- β-Ga2O3 (C2/m), Li on Ga's site next to interstitial H, charge 0, spin 1/2, on the Ga site with 4 O at a mean 1.84 Å, about C1 symmetry, nucleus: Ga with 6 O at 1.92 to 2.08 Å, 2.0 Å from the atom with the most spin: r2SCAN on HSE06 geometries net spin on the atom (in its Voronoi cell) -0.007 electrons
- rutile titanium(IV) oxide (P4<sub>2</sub>/mnm), Ti-site Ru (Ru<sub>Ti</sub>), charge +2, spin 1, about C2 symmetry, nucleus: Ti with 6 O at 1.83 to 2.12 Å, 3.04 Å from the atom with the most spin, mean of 2 alike: DD-PBE0 on HSE06 geometries net spin on the atom (in its Voronoi cell) 0.008 electrons
- 3C-gallium monophosphide, Zn–Mg defect pair (Zn<sub>Ga</sub>–Mg<sub>Ga</sub>), charge -1, spin 1/2, about Cs symmetry, nucleus: Ga with 4 P at 2.32 to 2.37 Å, 2.32 Å from the atom with the most spin, mean of 2 alike: r2SCAN on HSE06 geometries (remark: probably depends on the cell's size) net spin on the atom (in its Voronoi cell) -0.001 electrons
- 4H-carborundum, Sc–B defect pair (Sc<sub>Si</sub>–B<sub>C</sub>), 4H polytype, charge -1, spin 1/2, on the hexagonal site of C and the quasi-cubic site of Si, about Cs symmetry, nucleus: C with 4 Si at 1.87 to 1.89 Å, 2.97 Å from the atom with the most spin, mean of 2 alike: r2SCAN on HSE06 geometries net spin on the atom (in its Voronoi cell) 0.015 electrons